Calculations on Mg3SeTe2 (#164) with PBE yield a hole effective mass (harmonic mean over directions) of 0.325 m_0.
Calculations on WC-type NbN (P-6m2) with PBEsol yield a DOS within ~0.2 eV of EF of 0.118 states/eV per atom.
Calculations on a free-standing 2D crystal of SnGePCl (isotropic in-plane strain of +0.75%) with PBEsol yield an average nearest-neighbour interatomic distance of 2.497 Å, a thickness t measured between outermost atomic centres of 8.249 Å, a shortest Ge–neighbor distance in the first coordination shell of 2.433 Å and a longest Ge–X distance (X = first-shell neighbor) of 2.545 Å.
With PBE, we obtain for TaNbV2O10 (#6) (ε_[010] = +1%, uniaxial) a cell length a of 4.018 Å, a b of 3.771 Å, a lattice parameter c of 12.39 Å, a density ρ of 4.739 g/cm³, an average nearest-neighbour interatomic distance of 1.792 Å and a shortest Ta–neighbor distance in the first coordination shell of 1.837 Å.
With LDA, we obtain for GaAlAs2 (P3m1) (on the lattice of GaAlP2) a hole effective mass (harmonic mean over directions) of 0.232 m_0.
With PBEsol, we obtain for AlBN2 (R3m) (-1% biaxial strain in the (0001) plane) (remark: doubtful) a hole effective mass (harmonic mean over directions) of 0.716 m_0.
With PBEsol, we obtain for W2SeO9 (#123) (remark: doubtful: the average over energy may be far from the value at the Fermi level itself, and can even change the other way) a DOS within ~0.4 eV of EF of 0.322 states/eV per atom.
Calculations on a sheet of Sn3SSe5 (+1% biaxial strain in its plane) with PBEsol (remark: doubtful) yield an electron band mass of 0.32 m_0.
With GW (G0W0 from PBE), we obtain for GaAlN2 (#187) a calculated smallest direct gap of 2.957 eV.
Calculations on ZrTi6N7 (C2/m) (+1.5% biaxial strain in the (001) plane, other dimensions held) with GFN1-xTB (tight binding) yield an E_strain of 8.071 meV/atom and a mean in-plane normal stress in the tension-positive convention of 7.408 GPa.
With PBE, we obtain for Sc4Co4Zn3In (#38) a largest single-site spin moment (m_max) of 1.190 Bohr magnetons.
Calculations on yttrium dicarbide (YC2) (#191) (at the lattice parameters of YB2) with r2SCAN yield an average nearest-neighbour interatomic distance of 2.175 Å and an average distance from the C site to its 3 nearest neighbors of 1.906 Å.
With RPBE, we obtain for ScGaO3 (#194) (remark: doubtful: it includes the strain energy of another functional's geometry) a ΔEf of -2.45 eV atom⁻¹.
Calculations on SrHfP2 (#166) (pressurized to 1.5 GPa) with PBEsol yield a cell length a of 3.827 Å, a lattice parameter c of 20.32 Å, a density ρ of 6.340 g/cm³, an average nearest-neighbour interatomic distance of 2.711 Å, a shortest Hf–neighbor distance in the first coordination shell of 2.631 Å and a longest Hf–X distance (X = first-shell neighbor) of 2.631 Å.
With revPBE, we obtain for Al2GeSiO7 (#8) a calculated smallest direct gap of 3.691 eV.
With PBEsol, we obtain for ScBiFe2O6 (#146) a cell length a of 5.277 Å, a lattice parameter c of 13.60 Å, a density ρ of 7.014 g/cm³ and an average nearest-neighbour interatomic distance of 1.983 Å.
Calculations on CaFCl (#194) (ε_[1-100] = -0.75%, uniaxial) with HSE06@PBE yield a calculated smallest direct gap of 7.173 eV.
Calculations on fluorite-type nickel disilicide with PBEsol yield a K0 of 159 GPa.
With PBE+U, we obtain for Sr3CaNi2O6 (#8) a largest single-site spin moment (m_max) of 1.620 Bohr magnetons.
With r2SCAN, we obtain for PbSnSTe (#123) a mean atomic volume of 30.2 Å³/atom.
With MACE-MPA-0 (machine-learned potential), we obtain for IrCoGe (P63/mmc) a VRH shear modulus G of 74.50 GPa, a VRH Young's modulus of 204.9 GPa, an elastic tensor component C11 of 378.2 GPa, an elastic tensor component C12 of 251.8 GPa, an elastic tensor component C13 of 186.9 GPa and an elastic tensor component C33 of 452.2 GPa.
With PET-OMAD-S (machine-learned potential), we obtain for MoAs (I41md) a ΔEf of -0.25 eV atom⁻¹.
Calculations on RbPb2AsBr2 (#187) with PBE yield a VRH shear modulus G of 11.99 GPa, a VRH Young's modulus of 31.15 GPa, an elastic tensor component C11 of 37.14 GPa, an elastic tensor component C12 of 19.88 GPa, an elastic tensor component C13 of 17.18 GPa and an elastic tensor component C33 of 51.71 GPa.
Calculations on Mg2TiSiO6 (#146) with rigid-ion Morse (force field) yield a VRH shear modulus G of 79.06 GPa, a VRH Young's modulus of 206.5 GPa, an elastic tensor component C11 of 347.4 GPa, an elastic tensor component C12 of 148.2 GPa, an elastic tensor component C13 of 80.41 GPa and an elastic tensor component C33 of 299.1 GPa.
With r2SCAN+D3(BJ), we obtain for TaSn3Se8 (P2/m) (-1% biaxial strain in the (010) plane) a cell length a of 6.126 Å, a b of 3.740 Å, a lattice parameter c of 13.30 Å, a density ρ of 6.372 g/cm³, an average nearest-neighbour interatomic distance of 2.647 Å and a shortest Sn–neighbor distance in the first coordination shell of 2.686 Å.
With PBEsol, we obtain for WNbSiGe (#25) a DOS within ~0.2 eV of EF of 0.531 states/eV per atom.
Calculations on Ruddlesden-Popper Sr2TiO4 (I4/mmm) (+1% biaxial strain in the (110) plane) with LAK (remark: doubtful) yield a hole effective mass (harmonic mean over directions) of 1.559 m_0.
With PBE, we obtain for La2NiLiSb4 (#115) (+2% biaxial strain in (100), no Poisson relaxation) a DOS within ~0.2 eV of EF of 0.446 states/eV per atom, an E_strain of 8.485 meV/atom and a mean in-plane normal stress in the tension-positive convention of 2.567 GPa.
With r2SCAN0, we obtain for Na6SiWO8 (#3) (+1% biaxial strain in (100), no Poisson relaxation) a calculated Eg of 5.56 eV.
With PBE, we obtain for Ti6VC2N5 (#160) (biaxial ε∥ = +1.5%, (0001) plane) a DOS within ~0.4 eV of EF of 0.403 states/eV per atom.
With PBEsol, we obtain for Mg2HgSeTe2 (#119) (+3.6% biaxial strain in (001), no Poisson relaxation) a minimum optical phonon frequency ω_min at the Γ point (imaginary modes negative) of 32.22 cm^-1.
Calculations on Sr2HfRuO6 (#127) with LDA yield a mean atomic volume of 12.2 Å³/atom.